formula, space group, system, functional, remark, result
beta-gallium oxide, C2/m, "gallium vacancy paired with a magnesium-for-gallium substitution, lowest-energy structure on the migration pathway", GGA-PBEsol, the pair may not be bound; a rival form or path lies close; not checked against measurements, "algebraically smallest eigenvalue of Pij, the elastic dipole tensor, in the -4 charge state with EF at the valence-band edge (positive if the crystal expands) 0.7 eV; median eigenvalue of Pij for q = -4 and EF = Ev (positive = lattice expansion) 10.1 eV; P1 in the -4 charge state for EF = Ev (elastic dipole principal values ordered P1 ≥ P2 ≥ P3, positive for dilatation of the crystal) 13.9 eV"
4H-silicon carbide, P63mc, "beryllium-for-carbon substitution, lowest-energy configuration for each charge state", r²SCAN, the same atoms are lower as another defect; not checked against measurements, "algebraically smallest eigenvalue of Pij, the elastic dipole tensor, in the -2 charge state with EF at the valence-band edge (positive if the crystal expands) 12.8 eV; median eigenvalue of Pij for q = -2 and EF = Ev (positive = lattice expansion) 12.8 eV; P1 in the -2 charge state for EF = Ev (elastic dipole principal values ordered P1 ≥ P2 ≥ P3, positive for dilatation of the crystal) 20.7 eV"
AlN (aluminum nitride), -, "silicon-for-aluminum substitution paired with a germanium-for-aluminum substitution, lowest-energy configuration for each charge state", r²SCAN, not checked against measurements, lowest eigenvalue of the elastic dipole tensor in charge state 0 (positive for lattice expansion) 1.0 eV; intermediate eigenvalue of the elastic dipole tensor in charge state 0 (positive for lattice expansion) 1.6 eV; largest principal value of the elastic dipole tensor in charge state 0 (positive for lattice expansion) 16.1 eV
sinoite (disilicon dinitride oxide), -, "oxygen vacancy, lowest-energy configuration for each charge state", HSE, not checked against measurements, "algebraically smallest eigenvalue of Pij, the elastic dipole tensor, in the +2 charge state with EF at the valence-band edge (positive if the crystal expands) -3.0 eV; median eigenvalue of Pij for q = +2 and EF = Ev (positive = lattice expansion) 2.5 eV; P1 in the +2 charge state for EF = Ev (elastic dipole principal values ordered P1 ≥ P2 ≥ P3, positive for dilatation of the crystal) 7.6 eV"
wurtzite GaN, P63mc, "Sn on Ga's site, in its lowest form at each charge", DD-r²SCAN, not checked against measurements, "algebraically smallest eigenvalue of Pij, the elastic dipole tensor, in the +1 charge state with EF at the valence-band edge (positive if the crystal expands) 6.4 eV; median eigenvalue of Pij for q = +1 and EF = Ev (positive = lattice expansion) 9.8 eV; P1 in the +1 charge state for EF = Ev (elastic dipole principal values ordered P1 ≥ P2 ≥ P3, positive for dilatation of the crystal) 9.8 eV"
CuAu-I ordered InGaAs2, P-4m2, "antisite arsenic on the indium sublattice, chemically ordered alloy, most stable configuration at every charge state", DD-r²SCAN, not checked against measurements, "algebraically smallest eigenvalue of Pij, the elastic dipole tensor, in the +1 charge state with EF at the valence-band edge (positive if the crystal expands) -2.3 eV; median eigenvalue of Pij for q = +1 and EF = Ev (positive = lattice expansion) 0.3 eV; P1 in the +1 charge state for EF = Ev (elastic dipole principal values ordered P1 ≥ P2 ≥ P3, positive for dilatation of the crystal) 0.3 eV"
cubic Y2O3, Ia-3, "vacancy of Y next to interstitial H, in its lowest form at each charge", DD-r²SCAN, not checked against measurements, "algebraically smallest eigenvalue of Pij, the elastic dipole tensor, in the -2 charge state with EF at the valence-band edge (positive if the crystal expands) 2.1 eV; median eigenvalue of Pij for q = -2 and EF = Ev (positive = lattice expansion) 8.7 eV; P1 in the -2 charge state for EF = Ev (elastic dipole principal values ordered P1 ≥ P2 ≥ P3, positive for dilatation of the crystal) 9.3 eV"
HfO2, Pca21, "interstitial H, in its lowest form at each charge", DD-r²SCAN, not checked against measurements, "algebraically smallest eigenvalue of Pij, the elastic dipole tensor, in the -1 charge state with EF at the valence-band edge (positive if the crystal expands) -1.0 eV; median eigenvalue of Pij for q = -1 and EF = Ev (positive = lattice expansion) 6.7 eV; P1 in the -1 charge state for EF = Ev (elastic dipole principal values ordered P1 ≥ P2 ≥ P3, positive for dilatation of the crystal) 9.6 eV"
GaAs (gallium arsenide), -, "interstitial hydrogen atom paired with a copper-for-gallium substitution, lowest-energy configuration for each charge state", r²SCAN, -, lowest eigenvalue of the elastic dipole tensor in charge state 0 (positive for lattice expansion) -1.9 eV; intermediate eigenvalue of the elastic dipole tensor in charge state 0 (positive for lattice expansion) 4.1 eV; largest principal value of the elastic dipole tensor in charge state 0 (positive for lattice expansion) 4.7 eV
hexagonal lanthanum oxide, P-3m1, "lanthanum vacancy paired with a titanium-for-lanthanum substitution, lowest-energy structure on the migration pathway", HSE, not checked against measurements, "algebraically smallest eigenvalue of Pij, the elastic dipole tensor, in the -2 charge state with EF at the valence-band edge (positive if the crystal expands) -4.4 eV; median eigenvalue of Pij for q = -2 and EF = Ev (positive = lattice expansion) -1.2 eV; P1 in the -2 charge state for EF = Ev (elastic dipole principal values ordered P1 ≥ P2 ≥ P3, positive for dilatation of the crystal) 3.5 eV"
Si (silicon), -, "interstitial nitrogen atom paired with tin on a lattice site, lowest-energy configuration for each charge state", r²SCAN, -, "algebraically smallest eigenvalue of Pij, the elastic dipole tensor, in the +1 charge state with EF at the valence-band edge (positive if the crystal expands) -2.7 eV; median eigenvalue of Pij for q = +1 and EF = Ev (positive = lattice expansion) 13.2 eV; P1 in the +1 charge state for EF = Ev (elastic dipole principal values ordered P1 ≥ P2 ≥ P3, positive for dilatation of the crystal) 21.0 eV"
InGaZnO4 (IGZO), P2/m, "iron-for-gallium substitution, ordered-cation model, ground-state structure for each q", r²SCAN, the supercell may bias an open shell's anisotropy; not checked against measurements, lowest eigenvalue of the elastic dipole tensor in charge state 0 (positive for lattice expansion) 1.0 eV; intermediate eigenvalue of the elastic dipole tensor in charge state 0 (positive for lattice expansion) 1.7 eV; largest principal value of the elastic dipole tensor in charge state 0 (positive for lattice expansion) 1.9 eV
diamond (carbon), -, "interstitial hydrogen atom paired with arsenic on a lattice site, lowest-energy configuration for each charge state", r²SCAN, -, lowest eigenvalue of the elastic dipole tensor in charge state 0 (positive for lattice expansion) 30.6 eV; intermediate eigenvalue of the elastic dipole tensor in charge state 0 (positive for lattice expansion) 45.3 eV; largest principal value of the elastic dipole tensor in charge state 0 (positive for lattice expansion) 45.3 eV
MgO (magnesium oxide), -, "niobium-for-magnesium substitution, lowest-energy configuration for each charge state", HSE, the supercell may bias an open shell's anisotropy; not checked against measurements, "algebraically smallest eigenvalue of Pij, the elastic dipole tensor, in the +2 charge state with EF at the valence-band edge (positive if the crystal expands) 7.1 eV; median eigenvalue of Pij for q = +2 and EF = Ev (positive = lattice expansion) 9.0 eV; P1 in the +2 charge state for EF = Ev (elastic dipole principal values ordered P1 ≥ P2 ≥ P3, positive for dilatation of the crystal) 9.0 eV"
fluorite-type cobalt disilicide, Fm-3m, "cobalt vacancy paired with a copper-for-cobalt substitution, lowest-energy structure on the migration pathway", GGA-PBEsol, a rival form or path lies close; not checked against measurements, "lowest principal value of the force dipole tensor (positive when it dilates the crystal) -2.6 eV; P2, elastic dipole tensor eigenvalue with P1 ≤ P2 ≤ P3 (positive for expansion) -1.4 eV; maximum eigenvalue of the elastic dipole tensor Pij (positive = expansive) -1.0 eV"
Mo (molybdenum), -, "interstitial boron atom, lowest-energy structure on the migration pathway", r²SCAN, the same calculation in PBEsol missed its lab check, "lowest principal value of the force dipole tensor (positive when it dilates the crystal) 11.2 eV; P2, elastic dipole tensor eigenvalue with P1 ≤ P2 ≤ P3 (positive for expansion) 11.2 eV; maximum eigenvalue of the elastic dipole tensor Pij (positive = expansive) 27.7 eV"
BN, F-43m, "C on B's site next to a vacancy of B, in its lowest form at each charge", DD-r²SCAN, not checked against measurements, "algebraically smallest eigenvalue of Pij, the elastic dipole tensor, in the -2 charge state with EF at the valence-band edge (positive if the crystal expands) 1.6 eV; median eigenvalue of Pij for q = -2 and EF = Ev (positive = lattice expansion) 3.1 eV; P1 in the -2 charge state for EF = Ev (elastic dipole principal values ordered P1 ≥ P2 ≥ P3, positive for dilatation of the crystal) 5.5 eV"
GaP (gallium phosphide), -, "interstitial hydrogen atom paired with a silicon-for-gallium substitution, lowest-energy configuration for each charge state", r²SCAN, not checked against measurements, lowest eigenvalue of the elastic dipole tensor in charge state 0 (positive for lattice expansion) -2.6 eV; intermediate eigenvalue of the elastic dipole tensor in charge state 0 (positive for lattice expansion) 0.1 eV; largest principal value of the elastic dipole tensor in charge state 0 (positive for lattice expansion) 0.1 eV
C54 titanium disilicide, Fddd, "interstitial boron atom, lowest-energy structure on the migration pathway", r²SCAN, not checked against measurements, "lowest principal value of the force dipole tensor (positive when it dilates the crystal) 0.9 eV; P2, elastic dipole tensor eigenvalue with P1 ≤ P2 ≤ P3 (positive for expansion) 5.5 eV; maximum eigenvalue of the elastic dipole tensor Pij (positive = expansive) 6.7 eV"
α-alumina, R-3c, "silver-for-aluminum substitution, lowest-energy configuration for each charge state", r²SCAN, not checked against measurements, "algebraically smallest eigenvalue of Pij, the elastic dipole tensor, in the -2 charge state with EF at the valence-band edge (positive if the crystal expands) 8.2 eV; median eigenvalue of Pij for q = -2 and EF = Ev (positive = lattice expansion) 32.7 eV; P1 in the -2 charge state for EF = Ev (elastic dipole principal values ordered P1 ≥ P2 ≥ P3, positive for dilatation of the crystal) 32.7 eV"
HfZrO4 (HZO), Pc, "gold-for-hafnium substitution, chemically ordered alloy, most stable configuration at every charge state", DD-r²SCAN, the supercell may bias an open shell's anisotropy; not checked against measurements, lowest eigenvalue of the elastic dipole tensor in charge state 0 (positive for lattice expansion) -5.6 eV; intermediate eigenvalue of the elastic dipole tensor in charge state 0 (positive for lattice expansion) 2.8 eV; largest principal value of the elastic dipole tensor in charge state 0 (positive for lattice expansion) 7.3 eV
ZnTe (zinc telluride), -, "interstitial hydrogen atom paired with an interstitial hydrogen atom, lowest-energy configuration for each charge state", HSE, not checked against measurements, lowest eigenvalue of the elastic dipole tensor in charge state 0 (positive for lattice expansion) 1.6 eV; intermediate eigenvalue of the elastic dipole tensor in charge state 0 (positive for lattice expansion) 1.9 eV; largest principal value of the elastic dipole tensor in charge state 0 (positive for lattice expansion) 1.9 eV
monoclinic ZrO2, P21/c, "F on O's site next to interstitial F, in its lowest form at each charge", DD-r²SCAN, the supercell may bias an open shell's anisotropy; not checked against measurements, "algebraically smallest eigenvalue of Pij, the elastic dipole tensor, in the +1 charge state with EF at the valence-band edge (positive if the crystal expands) -0.7 eV; median eigenvalue of Pij for q = +1 and EF = Ev (positive = lattice expansion) 3.7 eV; P1 in the +1 charge state for EF = Ev (elastic dipole principal values ordered P1 ≥ P2 ≥ P3, positive for dilatation of the crystal) 8.2 eV"
Ru (ruthenium), -, zirconium on a lattice site, GGA-PBEsol, this method missed its lab check, "lowest principal value of the force dipole tensor (positive when it dilates the crystal) 12.6 eV; P2, elastic dipole tensor eigenvalue with P1 ≤ P2 ≤ P3 (positive for expansion) 12.6 eV; maximum eigenvalue of the elastic dipole tensor Pij (positive = expansive) 16.8 eV"